First-principles data

crystal  space group  functional  result
BaLa2(Te3O8)(TeO3)2  C2/c, no. 15  r2SCAN meta-GGA  mean net atomic charge of Ba from Bader analysis 1.67 e; mean net atomic charge of La from Bader analysis 2.28 e; mean net atomic charge of Te from Bader analysis 2.31 e; mean net atomic charge of O from Bader analysis -1.27 e
BaZn(SeO3)2  P21/c, no. 14  r2SCAN shifted to the HSE06 gap  direct absorption onset at α = 1 μm⁻¹ 5.80 eV; calculated energy difference ΔE (absorption onset minus band gap) 0.07 eV; direct absorption onset at α = 10 μm⁻¹ 5.87 eV; 589 nm absorption coefficient due to k-conserving transitions 0.00 per μm; η_max of an ideal 0.5 μm thick solar cell (direct transitions only) 0.0 %
V11Rh  Immm, no. 71  r2SCAN meta-GGA  width of the energy range where the principal components of Re ε differ in sign 0.00 eV; mean imaginary dielectric constant ε₂ due to interband transitions at wavelengths of 800 to 2500 nm 37
C4H10N8O6Sr  P-1  r2SCAN+rVV10  number of electrons in occupied 2p states per C atom 2.2; occupied C 2p band centre relative to the VBM -6.23 eV; number of electrons in occupied 2p states per O atom 5.0; occupied O 2p band centre relative to the VBM -4.16 eV; number of electrons in occupied 2p states per N atom 3.2; occupied N 2p band centre relative to the VBM -4.97 eV